Computed values

With PBEsol on r2SCAN geometries, we obtain for Sn diffusion via vacancies in cubic NiAl in Pm-3m, no. 221 (starting from Sn_Ni + V_Ni, lowest-energy pair with Sn moved to the Al site) (remark: the same calculation in r2SCAN missed its lab check; an upper bound) a diffusion activation energy at constant vacancy concentration of 1.92 eV.
With RPBE on r2SCAN geometries, we obtain for Nb diffusion via vacancies in cubic RhAl in Pm-3m, no. 221 (substitutional on the Al site, paired with V_Al) (remark: the same calculation in r2SCAN missed its lab check) a diffusion activation energy at constant vacancy concentration of 2.61 eV.
With PBEsol on r2SCAN geometries, we obtain for Ru diffusion via vacancies in hexagonal Pd₂Si in P-62m, no. 189 (substitutional on the Pd site, paired with V_Pd) (remark: the same calculation in r2SCAN missed its lab check) a diffusion activation energy at constant vacancy concentration of 1.40 eV.
With optB86b-vdW on r2SCAN geometries, we obtain for Ca migration by the vacancy mechanism in NiSi2 in Fm-3m (on Si's site, paired with a vacancy of Si) (remark: the same calculation in r2SCAN missed its lab check) a diffusion activation energy at constant vacancy concentration of 0.70 eV.
With PBEsol on r2SCAN geometries, we obtain for Y migration by the vacancy mechanism in TiSi in Pnma (on Ti's site, paired with a vacancy of Ti, axes b < c < a) (remark: the same calculation in r2SCAN missed its lab check) a diffusion activation energy at constant vacancy concentration of 3.27 eV.
With PBEsol on r2SCAN geometries, we obtain for La migration by the vacancy mechanism in WC in P-6m2 (on W's site, paired with a vacancy of W) (remark: the same calculation in r2SCAN missed its lab check; may not be converged with the cell's size) a diffusion activation energy at constant vacancy concentration of 2.74 eV.
Calculations on In diffusion via vacancies in cubic ScAl in Pm-3m, no. 221 (substitutional on the Al site, paired with V_Al) with r2SCAN meta-GGA (remark: this method missed its lab check; an upper bound) yield a diffusion activation energy at constant vacancy concentration of 2.67 eV.
With optB86b-vdW on r2SCAN geometries, we obtain for Be diffusion via vacancies in orthorhombic NiSi in Pnma, no. 62 (at a Si lattice site with a paired Si vacancy, cell axes ordered b < a < c) (remark: the same calculation in r2SCAN missed its lab check) a diffusion activation energy at constant vacancy concentration of 1.07 eV.
Calculations on K diffusion via vacancies in hexagonal NbB₂ in P6/mmm, no. 191 (substitutional on the Nb site, paired with V_Nb) with RPBE on r2SCAN geometries (remark: the same calculation in r2SCAN missed its lab check) yield a diffusion activation energy at constant vacancy concentration of 5.97 eV.
With RPBE on r2SCAN geometries, we obtain for Pd diffusion via vacancies in cubic OsAl in Pm-3m, no. 221 (substitutional on the Os site, paired with V_Os) (remark: the same calculation in r2SCAN missed its lab check; an upper bound) a diffusion activation energy at constant vacancy concentration of 2.67 eV.
With optB86b-vdW on r2SCAN geometries, we obtain for Re diffusion via vacancies in cubic Mo₃Al in Pm-3n, no. 223 (substitutional on the Mo site, paired with V_Mo) (remark: the same calculation in r2SCAN missed its lab check; an upper bound) a diffusion activation energy at constant vacancy concentration of 3.24 eV.
Calculations on Hf migration by the vacancy mechanism in NbC in Fm-3m (on Nb's site, paired with a vacancy of Nb) with PBEsol on r2SCAN geometries (remark: the same calculation in r2SCAN missed its lab check; the ideal crystal is unstable in this method) yield a diffusion activation energy at constant vacancy concentration of 5.44 eV.
Calculations on Ru migration by the vacancy mechanism in RhSi in Pnma (on Rh's site, paired with a vacancy of Rh, axes b < a < c) with r2SCAN meta-GGA (remark: this method missed its lab check) yield a diffusion activation energy at constant vacancy concentration of 2.79 eV.
Calculations on Rh diffusion via vacancies in orthorhombic Ni₂Si in Pnma, no. 62 (at a Ni lattice site with a paired Ni vacancy, cell axes ordered b < a < c) with optB86b-vdW on r2SCAN geometries (remark: the same calculation in r2SCAN missed its lab check) yield a diffusion activation energy at constant vacancy concentration of 1.10 eV.
Calculations on Ni migration by the vacancy mechanism in NbN in P-6m2 (on N's site, paired with a vacancy of N) with RPBE on r2SCAN geometries (remark: the same calculation in r2SCAN missed its lab check) yield a diffusion activation energy at constant vacancy concentration of 1.65 eV.
With PBEsol on r2SCAN geometries, we obtain for Co diffusion via vacancies in orthorhombic ZrSi₂ in Cmcm, no. 63 (on Si's site, paired with a Si vacancy, axes c < a < b) (remark: the same calculation in r2SCAN missed its lab check) a diffusion activation energy at constant vacancy concentration of 1.28 eV.
With PBEsol on r2SCAN geometries, we obtain for Sb diffusion via vacancies in cubic TaC in Fm-3m, no. 225 (substitutional on the C site, paired with V_C) (remark: the same calculation in r2SCAN missed its lab check; may not be converged with the cell's size) a diffusion activation energy at constant vacancy concentration of 3.43 eV.
Calculations on Hf diffusion via vacancies in trigonal Ni₂Al₃ in P-3m1, no. 164 (substitutional on the Al site, paired with V_Al) with r2SCAN meta-GGA (remark: this method missed its lab check; an upper bound) yield a diffusion activation energy at constant vacancy concentration of 0.59 eV.
Calculations on Be migration by the vacancy mechanism in V2AlC in P63/mmc (on Al's site, paired with a vacancy of Al) with RPBE on r2SCAN geometries (remark: the same calculation in r2SCAN missed its lab check) yield a diffusion activation energy at constant vacancy concentration of 0.85 eV.
Calculations on Fe diffusion via vacancies in cubic ZrN in Fm-3m, no. 225 (substitutional on the Zr site, paired with V_Zr) with optB86b-vdW on r2SCAN geometries (remark: the same calculation in r2SCAN missed its lab check) yield a diffusion activation energy at constant vacancy concentration of 2.87 eV.
Calculations on Sb diffusion via vacancies in cubic HfN in Fm-3m, no. 225 (substitutional on the N site, paired with V_N) with RPBE on r2SCAN geometries (remark: the same calculation in r2SCAN missed its lab check) yield a diffusion activation energy at constant vacancy concentration of 2.60 eV.
With optB86b-vdW on r2SCAN geometries, we obtain for Nb diffusion via vacancies in hexagonal TiB₂ in P6/mmm, no. 191 (substitutional on the Ti site, paired with V_Ti) (remark: the same calculation in r2SCAN missed its lab check; may not be converged with the cell's size) a diffusion activation energy at constant vacancy concentration of 6.94 eV.
Calculations on Pt diffusion via vacancies in orthorhombic MoN in Pnma, no. 62 (Mo-site substitution plus Mo vacancy, b < c < a cell convention) with PBEsol on r2SCAN geometries (remark: the same calculation in r2SCAN missed its lab check; the perfect host can distort, which makes this less sure; a structure wasn't relaxed in its final electronic state) yield a diffusion activation energy at constant vacancy concentration of 2.43 eV.
Calculations on Li diffusion via vacancies in cubic Ni₃Si in Pm-3m, no. 221 (substitutional on the Ni site, paired with V_Ni) with PBEsol on r2SCAN geometries (remark: the same calculation in r2SCAN missed its lab check; an upper bound) yield a diffusion activation energy at constant vacancy concentration of 0.99 eV.